DFT results

Task: estimate the r2SCAN result for the neutral Y vacancy (V_Y) (6-fold site) in Ga1 N3 Y4 (P63/mmc) (48-atom cell).
Answer: mean outward shift of the defect site's first shell of neighbours 0.210 Å and largest shift of a host atom 0.218 Å

Q: What does r2SCAN give for the neutral Pt vacancy (V_Pt) in Pt1 S1 Se2 Y4 (P2/m) (32-atom cell)?
A: The mean outward shift of the defect site's first shell of neighbours is 0.033 Å and the largest shift of a host atom is 0.041 Å.

Task: estimate the PBEsol result for neutral antisite C on the N sublattice (C_N) in C1 Cr1 N1 Ti1 (P-1) (32-atom cell).
Answer: mean outward shift of the defect site's first shell of neighbours -0.059 Å and largest shift of a host atom 0.216 Å

Q: What does r2SCAN give for the neutral Zr vacancy (V_Zr) (14-fold site) in O1 Zr4 (Pm-3m) (40-atom cell)?
A: The mean outward shift of the defect site's first shell of neighbours is 0.018 Å and the largest shift of a host atom is 0.065 Å.

Task: estimate the r2SCAN result for a neutral W-on-Mo antisite in TaNbWMo (F-43m) (32-atom cell).
Answer: mean outward shift of the defect site's first shell of neighbours 0.006 Å and largest shift of a host atom 0.007 Å

Task: estimate the PBEsol result for the neutral O vacancy (V_O) (next to 1 Hf, 1 Ti and 1 Zr) in Hf2 O8 Ti1 Zr1 (C2/m) (36-atom cell).
Answer: mean outward shift of the defect site's first shell of neighbours 0.071 Å and largest shift of a host atom 0.138 Å

Q: What does r2SCAN give for the neutral Ru vacancy (V_Ru) in Ga1 P1 Ru2 (P4/mmm) (32-atom cell)?
A: The mean outward shift of the defect site's first shell of neighbours is -0.051 Å and the largest shift of a host atom is 0.148 Å.

Task: estimate the r2SCAN+D3(BJ) result for the neutral S vacancy (V_S) (site 1 of 8) in Hf2 Nb1 S8 Zr1 (Pm) (24-atom cell).
Answer: mean outward shift of the defect site's first shell of neighbours 0.314 Å and largest shift of a host atom 0.352 Å